First-principles data

TlAl2PS6 (space group #140) / r2SCAN+rVV10 / magnetic moment per atom 0.0 μ_B/atom
Ni4RhH4 (space group #87) / r²SCAN (remark: the magnetic order is undecided) / magnetic moment per atom 0.2 μ_B/atom
Os2ZrSi (space group #225) / r2SCAN+rVV10 / magnetic moment per atom 0.0 μ_B/atom
TbLuS3 (space group #63) / r²SCAN (remark: 4f moments left out) / magnetic moment per atom 0.0 μ_B/atom